Crystal & Symmetry & System & Method & Remark & Result \\
\hline
Cu & Fm-3m & substrate-free layer, 1.07 nm thick, parallel to the (100) plane, 6 atomic layers, with 7.8 Cl atoms/nm² adsorbed in an ordered layer on the top face, 300 K, current along [011] & RPBE on rescaled r2SCAN geometries & not checked against measurements & ballistic conductance per width (Fermi level shifted by -0.2 eV) 11.6 G₀/nm; ballistic conductance per width (Fermi level shifted by -0.1 eV) 9.74 G₀/nm; ballistic conductance per width (Fermi level shifted by +0.1 eV) 11.5 G₀/nm; ballistic conductance per width (Fermi level shifted by +0.2 eV) 13.1 G₀/nm \\
ZrN & Fm-3m & substrate-free layer, 1.13 nm thick, parallel to the (110) plane, 7 atomic layers, 300 K, current along [001] & RPBE on rescaled r2SCAN geometries & not checked against measurements & ballistic conductance per width (Fermi level shifted by -0.2 eV) 10.1 G₀/nm; ballistic conductance per width (Fermi level shifted by -0.1 eV) 11.1 G₀/nm; ballistic conductance per width (Fermi level shifted by +0.1 eV) 12.2 G₀/nm; ballistic conductance per width (Fermi level shifted by +0.2 eV) 12.6 G₀/nm \\
TaSi2 & P6222 & substrate-free layer, 2.4 nm thick, parallel to the (0001) plane, 11 atomic layers, 300 K, current along [11-20] & DFT (r2SCAN) & not checked against measurements & ballistic conductance per width (Fermi level shifted by -0.2 eV) 13.4 G₀/nm; ballistic conductance per width (Fermi level shifted by -0.1 eV) 13.8 G₀/nm; ballistic conductance per width (Fermi level shifted by +0.1 eV) 12.0 G₀/nm; ballistic conductance per width (Fermi level shifted by +0.2 eV) 11.9 G₀/nm \\
Nb3Al & Pm-3n & free-standing 0.98 nm thick (100) film, 7 atomic layers, both faces Al/Nb-terminated, 300 K, current along the less conductive in-plane <100> axis & PBEsol + non-self-consistent spin-orbit coupling on rescaled r2SCAN geometries & not checked against measurements; functionals differ widely on its moments & ballistic conductance per width 6.07 G₀/nm; ballistic conductance per cross-sectional area 0.486 ×10¹⁵ S/m²; ratio to the bulk's ballistic conductance per area 0.537; ratio to the bulk's conductivity (at the same constant relaxation time) 0.370 \\
Al2Sc & Fd-3m & substrate-free layer, 1.53 nm thick, parallel to the (111) plane, 13 atomic layers, both faces Al-terminated and cut 1.64 Å above the next Sc layer, 300 K, current along [10-1] & DFT (r2SCAN) & not checked against measurements & ballistic conductance per width 7.79 G₀/nm; ballistic conductance per cross-sectional area 0.395 ×10¹⁵ S/m²; ratio to the bulk's ballistic conductance per area 0.726; ratio to the bulk's conductivity (at the same constant relaxation time) 0.623 \\
Ta2N & P-3m1 & substrate-free layer, 1.17 nm thick, parallel to the (01-11) plane, 15 atomic layers, both faces Ta-terminated and cut 0.18 Å above the next N layer, 300 K, current along [11-2-3] & PBEsol on rescaled r2SCAN geometries & not checked against measurements & ballistic conductance per width (Fermi level shifted by -0.2 eV) 6.97 G₀/nm; ballistic conductance per width (Fermi level shifted by -0.1 eV) 7.47 G₀/nm; ballistic conductance per width (Fermi level shifted by +0.1 eV) 9.22 G₀/nm; ballistic conductance per width (Fermi level shifted by +0.2 eV) 10.7 G₀/nm \\
Pd2Al3 & P-3m1 & substrate-free layer, 3.1 nm thick, parallel to the (0001) plane, 30 atomic layers, both faces Al-terminated and cut 1.02 Å above the next Pd layer, 300 K, current along [11-20] & PBEsol on rescaled r2SCAN geometries & not checked against measurements & ballistic conductance per width (Fermi level shifted by -0.2 eV) 22.5 G₀/nm; ballistic conductance per width (Fermi level shifted by -0.1 eV) 22.8 G₀/nm; ballistic conductance per width (Fermi level shifted by +0.1 eV) 20.2 G₀/nm; ballistic conductance per width (Fermi level shifted by +0.2 eV) 20.5 G₀/nm \\
Os2Al3 & I4/mmm & substrate-free layer, 0.88 nm thick, parallel to the (110) plane, 4 atomic layers, 300 K, current along [1-10] & PBEsol + non-self-consistent spin-orbit coupling on rescaled r2SCAN geometries & not checked against measurements & ballistic conductance per width (Fermi level shifted by -0.2 eV) 6.31 G₀/nm; ballistic conductance per width (Fermi level shifted by -0.1 eV) 6.91 G₀/nm; ballistic conductance per width (Fermi level shifted by +0.1 eV) 4.82 G₀/nm; ballistic conductance per width (Fermi level shifted by +0.2 eV) 4.25 G₀/nm \\
Os & P63/mmc & substrate-free layer, 1.08 nm thick, parallel to the (0001) plane, 5 atomic layers, with 7.7 F atoms/nm² adsorbed in an ordered layer on the top face, 300 K, current along [1-100] & RPBE on rescaled r2SCAN geometries & not checked against measurements & ballistic conductance per width (Fermi level shifted by -0.2 eV) 16.6 G₀/nm; ballistic conductance per width (Fermi level shifted by -0.1 eV) 17.3 G₀/nm; ballistic conductance per width (Fermi level shifted by +0.1 eV) 18.3 G₀/nm; ballistic conductance per width (Fermi level shifted by +0.2 eV) 18.8 G₀/nm \\
PdSi & Pnma & substrate-free layer, 0.86 nm thick, parallel to the (010) plane, 5 atomic layers, 300 K, current along [100] & RPBE on rescaled r2SCAN geometries & not checked against measurements & ballistic conductance per width 5.39 G₀/nm; ballistic conductance per cross-sectional area 0.479 ×10¹⁵ S/m²; ratio to the bulk's ballistic conductance per area 0.824; ratio to the bulk's conductivity (at the same constant relaxation time) 0.427 \\
CoSi & P213 & substrate-free layer, 1.77 nm thick, parallel to the (111) plane, 28 atomic layers, unlike faces with the top one Co-terminated and cut 0.71 Å above the next Si layer, 300 K, current along [1-21] & PBEsol on rescaled r2SCAN geometries & not checked against measurements; functionals differ widely on its moments & ballistic conductance per width (Fermi level shifted by -0.2 eV) 4.62 G₀/nm; ballistic conductance per width (Fermi level shifted by -0.1 eV) 3.69 G₀/nm; ballistic conductance per width (Fermi level shifted by +0.1 eV) 3.04 G₀/nm; ballistic conductance per width (Fermi level shifted by +0.2 eV) 3.29 G₀/nm \\
WC & P-6m2 & substrate-free layer, 3.03 nm thick, parallel to the (10-10) plane, 24 atomic layers, unlike faces with the top one C-terminated, 300 K, current along [1-210] & PBEsol on rescaled r2SCAN geometries & not checked against measurements; functionals differ widely on its moments & ballistic conductance per width (Fermi level shifted by -0.2 eV) 21.9 G₀/nm; ballistic conductance per width (Fermi level shifted by -0.1 eV) 19.7 G₀/nm; ballistic conductance per width (Fermi level shifted by +0.1 eV) 16.1 G₀/nm; ballistic conductance per width (Fermi level shifted by +0.2 eV) 13.8 G₀/nm \\